monoclinic C₇H₁₁NO₄ in P2₁, #4, at 2 gigapascals
functional: rVV10
calculated band-gap energy: 4.37 eV

monoclinic CuCPS in Pm, #6
functional: HSE06 hybrid DFT
calculated band-gap energy: 1.03 eV

tetragonal K₂ZrTaN₆ in I4/mmm, #139
functional: rMS-RPBEl
calculated band-gap energy: 0.00 eV

AuSbAs in P213
functional: WC
calculated band-gap energy: 0.00 eV

ZrTi2PdNi3P4 in Pm
functional: HSE06 hybrid DFT
calculated band-gap energy: 0.00 eV

orthorhombic Pd₂Pt₄Ge₃ in Amm2, #38, +2% [010] uniaxial strain
functional: optB86b-vdW
calculated band-gap energy: 0.00 eV

tetragonal MgSc₄Al₅ in P4/mmm, #123, +3% (001) biaxial strain
functional: DFT (PBEsol)
calculated band-gap energy: 0.00 eV

orthorhombic Ga₂PSb in Pmc2₁, #26, lattice fixed to that of Al₂PSb
functional: HSE06 hybrid DFT
calculated band-gap energy: 0.84 eV

bcc Ar in Im3̄m, #229
functional: HISS
calculated band-gap energy: 11.07 eV
observed: Ar (fcc, Fm-3m): band gap = 14.2 eV

triclinic C₁₆H₁₀HgN₄O₂ in P1̄, #2
functional: HSE06+D3(BJ)
calculated band-gap energy: 2.73 eV

tetragonal Nb₅MoSn₂ in P4̄m2, #115, -2% (001) biaxial strain
functional: WC
calculated band-gap energy: 0.00 eV

tetragonal NbS in P4/nmm, #129
functional: HSE06 hybrid DFT
calculated band-gap energy: 0.00 eV

Zr2IrNi3Si4 in P-4m2, +1% biaxial strain in the (001) plane, other dimensions held
functional: rVV10
calculated band-gap energy: 0.00 eV

AlGa4NP4 in R3m, -3% biaxial strain in the (0001) plane
functional: DFT (PBEsol)
calculated band-gap energy: 0.00 eV

cubic Fe₂Al₃Sn in Fd3̄m, #227
functional: HISS
calculated band-gap energy: 0.00 eV

C10H6O2 in P-1
functional: SG4
calculated band-gap energy: 2.95 eV